Simulation summary

With HSE, we obtain for a neutral Tl vacancy in LiScTl2F6 (Fm-3m) (40-atom cell) (remark: doubtful) a total magnetization of the cell of 1 μB.

Calculations on V_In^0 (next to 4 Au, 3 Sb and 3 Sn) in Au4In3SnSb4 (gold indium tin antimonide) (#8) (36-atom supercell, referenced to the pure elements) with BEEF-vdW (remark: doubtful: it includes the strain energy of another functional's geometry) yield a ΔE_f of -0.24 eV.

Calculations on the (010) surface of Cd2Hg3STe4 (Cm) (4.5 Å film) with r2SCAN+D4 yield a CBM depth below vacuum of 3.63 eV.

Calculations on a sheet of CoTe (P4/nmm) (3 layers) with r2SCAN+rVV10 yield a cleaving energy of 0.58 J/m².

With PET-OMat-S (machine-learned potential), we obtain for intermetallic Hf6CrPb2 (#189) a ΔH_f of -0.07 eV atom⁻¹.

Calculations on the (100) surface of BaCaTe4 (barium calcium telluride) (#125) (film thickness 3.4 Å) with r2SCAN+D3(BJ)-ATM yield a CBM depth below vacuum of 3.64 eV.

Calculations on a freestanding sheet of CrPd2O6 (chromium palladium oxide) with HSEsol yield a calculated occupied-unoccupied gap of 1.426 eV and a largest local magnetic moment (spin contribution) of 2.032 μB.

With OFR2, we obtain for the (110) surface of RbKCl2 (rubidium potassium chloride) (#225) (film thickness 10.8 Å) (remark: doubtful: it includes the strain energy of another functional's geometry) a surface energy γ of 0.24 J/m².

With HSE, we obtain for the (100) surface of EuFeO3 (Pnma) (5.3 Å film) (remark: not the ground state; doubtful: the cells may be in different spin or electronic states, so their differences needn't come from the stated change) a net magnetic moment μ of 2.00 μ_B/atom.

With HSE, we obtain for La2Pt4SnSi3 (lanthanum platinum tin silicide) (#115) a N(E) within ~0.4 eV of E_F of 0.403 states/eV per atom.

With SevenNet-0 (machine-learned potential), we obtain for intermetallic Ti3Fe2Al (#123) a volume per atom of 14.1 Å^3/atom.

Calculations on C_i^0 in W3Ge (tungsten germanide) (#223) (32 atoms per supercell) with r²SCAN yield a displacement d_max of the most displaced host atom of 0.380 angstrom.